Calculated properties

At the level of a collision-limit estimate on CCSD(T)//PBE0-D3(BJ), the gas-phase reaction Y(OAc)3 → Y(OAc)2 + OAc (remark: not checked against measurements; the program warned about an electronic state) shows an upper limit of log10 k∞ (k∞ in s⁻¹) at 200 °C of -47.3, an upper limit of log10 k∞ (k∞ in s⁻¹) at 300 °C of -35.6 and an upper limit of log10 k∞ (k∞ in s⁻¹) at 400 °C of -27.4. According to rev-vdW-DF2, CH$_3$ on Ru(0001) with 9.8 preadsorbed CO per nm² (1.02 nm² cell) has a minimum bond length from adsorbed-species carbon to surface ruthenium of 2.33 Å and a C-H bond length of the adsorbed species of 1.11 Å. At the r2SCAN+rVV10 on r2SCAN geometries level, interstitial W in a-SiCN:H with 39 at.% H (charge +3, Fermi level at mid-gap, mean over cells' lowest sites) (remark: not checked against measurements; the glass is a bond-switching model; the glass settled further in some cells) shows an E$_{sol}$ (ref. bulk W) of 8.50 eV and a solution energy referenced to the isolated W atom of 0.15 eV. At the DD-PBE0 on HSE06 geometries level, a Ca–Ge defect pair (Ca$_{Al}$–Ge$_{Al}$) in wurtzite aluminium nitride (charge -1, spin 1/2, about C1 symmetry, nucleus: Al with 4 N at 1.83 to 1.90 Å, 3.27 Å from the atom with the most spin) (remark: this charge is never the stable one; the isotropic part lacks core polarization) shows an a$_{iso}$(²⁷Al) of 26.6 MHz and an axial part b of the aluminum-27 hyperfine interaction (A∥ = A$_{iso}$ + 2b) of 2.36 MHz. According to PBEsol ΔSCF on r2SCAN+rVV10 geometries, a surface Hf atom (bonded to 6 O, and to O of the adsorbate; 3.0 Å below the adsorbate-free surface's top heavy atom) beside the adsorbed product of the step O-Hf(C5H5)(NMe2)2* + H2O → O-Hf(C5H5)(NMe2)(OH)* + HNMe2 (earlier: HfCp(NMe2)3 binds at O-H and loses NMe2 as HNMe2) on amorphous HfO2 with 6.7 OH per nm² (coverage 0.84 per nm²) (remark: its lab check passed, but had no case like this; one small patch, and a learned potential made the glass; its calibration, in a metal, may not carry over; the product may have lower forms; less sure for a transition metal in a compound) has a binding energy E$_b$ of the hafnium 4f7/2 level with respect to the vacuum level of the surface without adsorbates (calibrated to one measured line) of 20.63 eV. According to r2SCAN + one-dimensional multiphonon theory with HSE06 coupling, Pb incorporated on the Zr sublattice (Pb$_{Zr}$) in m-zirconium(IV) oxide (net spin 1 μB at charge -1 and 0 μB at charge -2) (remark: one charge is never the lowest (negative U); the host also self-traps holes; other routes probably dominate; depends on where the coupling is taken; such values missed their lab check badly, and real capture can be far faster) has a direct multiphonon hole capture cross-section at 300 K, charge state -2 of 3.8e-20 cm². According to r2SCAN on r2SCAN+rVV10 geometries, a Cl atom (bonded to Nb; Cl-Nb 2.37 Å) of intact adsorbed NbCl5 on clean α-Al$_2$O$_3$(0001) (coverage 0.73 per nm²) (remark: at best metastable, as a reacted form is lower) has a net Bader charge of the chlorine atom in the ground state of -0.47 e. At the r2SCAN on HSE06 geometries level, Ga incorporated on the Mg sublattice (Ga$_{Mg}$) in periclase (magnesium monoxide) (charge 0, spin 1/2, about Oh symmetry, nucleus: O with 6 Mg at 2.10 to 2.11 Å, 4.71 Å from the atom with the most spin, mean of 24 alike) (remark: this charge is never the stable one) shows a C$_Q$(¹⁷O) of 0.12 MHz and a N↑ − N↓ in the atom's Voronoi cell of 0.002 electrons. At the binary-encounter-Bethe (BEB) theory on G0W0 levels//ωB97X-D3(BJ) level, gaseous Fe(acac)2 (name: bis(acetylacetonato)iron) (remark: not checked against measurements) shows a k$_{ion}$ (Maxwellian electrons, k$_{BT}$ = 2 eV) of 1e-15 m³/s, a k$_{ion}$ (Maxwellian electrons, k$_{BT}$ = 3 eV) of 7.1e-15 m³/s, a k$_{ion}$ (Maxwellian electrons, k$_{BT}$ = 5 eV) of 4.4e-14 m³/s and a k$_{ion}$ (Maxwellian electrons, k$_{BT}$ = 10 eV) of 2.3e-13 m³/s. According to rev-vdW-DF2, the reaction H2O* → OH* + H* on Mo(110) precovered with 4.5 N(CH3)2 per nm² (1.12 nm² cell) (remark: this method missed its lab check on clean surfaces' barriers; the layer rearranges into a higher form than its reference, and a lower one may exist; any barrier to entering the layer is left out) has a transition-state energy referenced to the vapor-phase reactant of 0.13 eV. According to PBEsol on r2SCAN+rVV10 geometries, Mg in place of Ti paired with a vacancy of O at the 180° domain wall on (100) in tetragonal BaTiO3 (with a and b clamped to SrTiO3, charge 0, defect at (0.5, 0.5, 0.5) and (0.5, 0.5, 0) of the non-polar parent's cell, one defect per 65 Å² of wall) (remark: not checked against measurements; the defect partly reverses its neighbours) has an E$_{bind}$ (defect–wall, positive when attractive) of 0.025 eV and an absolute energy difference between the two domains of 0.037 eV. At the r²SCAN level, a vacancy of Cu next to interstitial H in Cu2O (space group Pn-3m) (charge 0, C3v symmetry, atom: the defect's H, with 1 O as neighbours) (remark: may depend on the cell's size and k-points) shows a maximum eigenvalue of the atom's 3×3 on-site Hessian block (all other atoms frozen) of 20.8 eV/Å², an on-site IFC (intermediate axis, other atoms fixed) of 4.76 eV/Å², a minimum principal value of the onsite force-constant tensor Φ$_{ii}$ (all other atoms clamped) of 4.75 eV/Å² and a ΔZPE (H − D, harmonic approximation) of 82 meV. According to harmonic transition-state theory on r2SCAN+rVV10//rev-vdW-DF2, the reaction RhCp(CO)* → Rh(Cp)* + CO* on Rh(111) (remark: the same calculation in rev-vdW-DF2 missed its lab check on barriers; an adsorbate's ring lies on the surface, and has nearly left its metal; the slab's lower magnetic state isn't used) has a log10 k$_f$(200 °C) in s⁻¹ of 9.5, a log10 k$_f$(300 °C) in s⁻¹ of 10.3 and a log10 k$_f$(400 °C) in s⁻¹ of 10.8. According to HSE06 on r2SCAN geometries, an In atom (neighbours O at 2.10, 2.11, 2.12, 2.15 and 2.17 Å; nearest metal Zn at 3.09 Å; 2.48 Å from the defect) at an O vacancy (charge +2; the missing O was bonded to 3 In and 1 Zn; nearest metals In at 2.0 Å, Zn at 2.2 Å, In at 2.4 Å, In at 2.5 Å and In at 3.5 Å) in a-In-Zn-O (cation ratio In:Zn = 1:1) (remark: such values missed their lab check, which had only other elements; a learned potential made the glass) has a nuclear quadrupole interaction constant C_Q(¹¹⁵In) of 183 MHz and an EFG asymmetry parameter η of 0.66. According to HSE06 on r2SCAN geometries, an In atom (bonded to 6 O; 3.39 Å from the defect) at interstitial H (charge +1; as a hydroxyl; nearest metals Ga at 2.3 Å, In at 2.5 Å, Zn at 2.5 Å, In at 2.8 Å and In at 3.4 Å) in InGaZnO$_4$ in the amorphous phase (remark: such values missed their lab check, which had only other elements; a learned potential made the glass; includes a lasting rearrangement of the glass) has a nuclear quadrupole interaction constant C_Q(¹¹⁵In) of -249 MHz. At the HSE06 at r2SCAN's lattice level, a Mg–N defect pair (Mg$_{Al}$–N$_{O}$) in rhombohedral perovskite lanthanum aluminium oxide (charge +2, C1 symmetry, local vibrational mode: the 2nd highest of 2 found about its light atoms) (remark: its lab check passed, but had no case like this) shows a wave number within the harmonic approximation of 888 cm-1. At the r2SCAN+rVV10 with HSE06 band edges level, interstitial Mn (Mn$_{i}$) in ordered AlSb$_{0.5}$As$_{0.5}$ (space group P$\bar{4}$m2, No. 115) (an ordered alloy) (remark: a lower state may be missing; a further charge may be stable) shows a highest stable charge q of 2 e and a lowest value of q among the stable charge states of 0.00 e. At the transition-state theory with Eckart tunneling on r2SCAN-D4//ωB97X-D3(BJ) level, the gas-phase abstraction Pt(CH3)2(cod) + Br → Pt(cyclo[CH2CH2CHCHCH2CHCHCH])(CH3)2 + HBr (cod: 1,5-cyclooctadiene) (remark: not checked against measurements) shows a log10 of the high-pressure-limit rate constant (cm³ molecule⁻¹ s⁻¹) at 100 °C of -9.6, a log10 of the high-pressure-limit rate constant (cm³ molecule⁻¹ s⁻¹) at 200 °C of -9.5, a log10 of the high-pressure-limit rate constant (cm³ molecule⁻¹ s⁻¹) at 300 °C of -9.5 and a log10 of the high-pressure-limit rate constant (cm³ molecule⁻¹ s⁻¹) at 400 °C of -9.5. According to ωB97M-V/SMD//B3LYP-D4, the aqueous cleavage of the Si-O bond of Si(CH2OH)(OH)2-OSiH3 (a cluster model of a low-k film or a silane's monolayer) by water (3 further explicit waters, in pure water, associative path) (remark: this method missed its lab check) has an electronic part (gas phase) of the Gibbs activation barrier at 25 °C of -1.9 kJ/mol, a continuum solvation term of the activation Gibbs energy ΔG‡ at 25 °C of 12.0 kJ/mol, a ΔZPE‡ at 25 °C of 16.8 kJ/mol, a thermal enthalpy contribution to ΔG‡ at 25 °C of -8.1 kJ/mol and a -TΔS term in the Gibbs free energy barrier at 25 °C of 62.3 kJ/mol. According to B3LYP-D4/C-PCM with no outer waters, aqueous-phase [Ce(C$_2$H$_5$O$_7$P$_2$)(OH)(H$_2$O)$_4$] (dodecahedral, singlet, ligand bound by 3 phosphoryl O, protonated at alcohol O and phosphoryl O; ligand, in any protonation state: 1-hydroxyethane-1,1-diphosphonate) has a highest ν$_{harm}$ of 3833 cm-1. According to DD-PBE0 on HSE06 geometries, Na at a substitutional site (Na$_{C}$) in carbon (C) (space group Fd$\bar{3}$m, No. 227) (charge -1, spin 1, about C2v symmetry, nucleus: Na with 12 C at 1.87 to 2.57 Å, part of the defect, 1.87 Å from the atom with the most spin) has a ²³Na quadrupolar coupling constant C$_Q$ of -9.13 MHz and a N↑ − N↓ in the atom's Voronoi cell of 0.102 electrons. At the rev-vdW-DF2 level, the band of the bend of CH bonded to two C and two Ta (mixed with the C-C stretch of CH bonded to two C and two Ta; the 3rd highest in wavenumber of 9 such; one mode per cell) at the reacting site after the step RuCp2 → Ru(C5H5)* + C5H5* on bare tantalum (110) substrate (1.2 nm² cell) (remark: not checked against measurements; the product may have lower forms) shows an I$_{IR}$ per cell (E ⊥ surface) of 0.2 km/mol. At the r2SCAN on HSE06 geometries level, a Sc–Ta defect pair (Sc$_{Hf}$–Ta$_{Hf}$) in ordered Hf$_{0.5}$Zr$_{0.5}$O$_2$ (space group Pc, No. 7) (polar orthorhombic phase, Hf and Zr in alternate (001) planes, charge +1, spin 1/2, about C1 symmetry, nucleus: Sc with 7 O at 2.11 to 2.42 Å, part of the defect, 2.16 Å from the atom with the most spin) (remark: transition-metal guests' couplings missed their lab check) shows an a$_{iso}$(⁴⁵Sc) of -16.6 MHz and an anisotropic hyperfine constant b of ⁴⁵Sc (A∥ = a + 2b) of -0.29 MHz. At the PBEsol on r2SCAN geometries level, dissolved Rh in tantalum disilicide (TaSi$_2$) (space group P6$_2$22, No. 180) (rich limits set by the pure elements or spontaneous vacancies, ignoring other compounds) (remark: not checked against measurements) shows an equilibrium E$_a$ for interstitial diffusion from the ground-state site, Ta-rich of 4.20 eV and an equilibrium E$_a$ for interstitial diffusion from the ground-state site, Si-rich of 4.98 eV.